Computed values

[HSE06@PBE] Al5 In1 Se3 Te3, 2D slab, under an in-plane biaxial strain of +4% (remark: doubtful): ionization energy = 5.63 eV
[DFT-PBE] Bi4 Ge1 Sn1 Te8, 2D slab (remark: doubtful): ionization energy = 5.18 eV
[revTPSS] GaTe (gallium monotelluride), 2D slab, same cell size and shape as GaSe: ionization energy = 4.34 eV
[HSE06@PBE] Bi3 S6 Sb1, 2D slab (remark: doubtful): ionization energy = 6.48 eV
[revTPSS] Pb2SSe, sheet (remark: doubtful): ionization energy = 4.48 eV
[HSEsol] Ti3SnS8, sheet: ionization energy = 6.70 eV
[DFT-PBE] Mg1 O2 Sn1, 2D slab (remark: doubtful): ionization energy = 3.78 eV
[DFT (LDA)] Hf1 S6 Ti1 Zr1, 2D slab: ionization energy = 6.40 eV
[r²SCAN+rVV10] S5 Te1 W3, 2D slab (remark: doubtful): ionization energy = 5.21 eV
[HSE06@PBE] WSeTe, sheet, -1.2% biaxial strain in its plane: ionization energy = 4.90 eV
[DFT-PBEsol] MoSe2 (molybdenum(IV) selenide), 2D slab, under an in-plane biaxial strain of +3%: ionization energy = 5.51 eV
[HSE06@PBE] InS (indium(II) sulfide), 2D slab: ionization energy = 6.17 eV
[DFT-r2SCAN] MoS2, sheet: ionization energy = 6.11 eV
[LDA+SOC] S1 Se1 Ti1, 2D slab, same cell size and shape as HfSSe (remark: doubtful): ionization energy = 5.75 eV
[DFT-PBE] Hf1 S2 Se2 Zr1, 2D slab, under an in-plane biaxial strain of +2% (remark: doubtful): ionization energy = 6.03 eV
[HSE06@PBE] ordered Hf0.5Zr0.5S2, 2D slab, under an in-plane biaxial strain of +2%: ionization energy = 7.00 eV